- TiWO5 (space group Pmn21), -2.4% biaxial strain in the (001) plane: DFT-r2SCAN unit-cell edge length a 3.701 Å, b-axis lattice constant 3.780 Å, unit-cell parameter c 12.85 Å, mass density 5.760 g cm⁻³, avg. NN distance r_NN 1.809 Å, shortest O nearest-neighbour distance 1.727 Å